Calculated properties

| compound | symmetry | system | functional | remark | result |
|---|---|---|---|---|---|
| Sc2MnRu3Si4 | C222 | - | PBEsol+DMFT | - | calculated E_gap 0.0 eV |
| intermetallic Zr2AgGa | Fm-3m | - | PET-MAD-S 1.6 (machine-learned potential) | - | E_f -0.3 eV atom⁻¹ |
| intermetallic CoNiAl4 | P4/mmm | - | r²SCAN+rVV10 | - | density of states within about 0.4 eV of the Fermi energy 0.531 states/eV per atom |
| intermetallic HfAu2Zn | P4/mmm | - | PBEsol | - | B_0 147 GPa |
| calcium magnesium phosphide CaMg5P4 | P-3m1 | - | PET-OMat-S (machine-learned potential) | - | atomic volume 21 Å^3/atom |
| intermetallic Au3Cu2In | P-6m2 | - | r²SCAN | - | B_0 124 GPa |
| CaAl4As4Se | R3m | - | r²SCAN+D3(BJ) | - | average high-frequency dielectric constant 7.487; n_∞ (orientational average) 2.736 |
| SbNS2F6 | C2/m | at 1 GPa | rVV10 | without LO-TO splitting | top zone-centre optical mode 1476 1/cm |
| NiAlP | F-43m | - | SG4 | - | stiffness matrix element C44 77.57 GPa; Hill-averaged Poisson ratio 0.351; polycrystalline longitudinal elastic wave velocity v_l 6.690 km/s; transverse elastic wave velocity in the polycrystal 3.203 km/s; θ_D from the mean sound velocity 453.0 K |
| CrB-type ScSi | Cmcm | -3% uniaxial strain along [010], other dimensions held | LDA | - | density of states within about 0.2 eV of the Fermi energy 0.503 states/eV per atom; mean Fermi speed 4.372 10⁵ m/s; strain energy 14.05 meV atom⁻¹; tension-positive uniaxial stress -9.080 GPa |
| rubidium silver rhodium fluoride Rb2AgRhF6 | Fm-3m | - | DD-r²SCANH | - | calculated E_gap 5.6 eV |
| cesium zinc iodide CsZnI3 | Cmc21 | - | HSE06 | - | atomic volume 49 Å^3/atom |